Simulation summary

r2SCAN+U predicts that K2MnSi3O8 [P1] has an effective mass of holes at 5° to the a-axis of 4.5 m₀ and an effective mass of holes at 7° to the ac-plane normal of 33 m₀.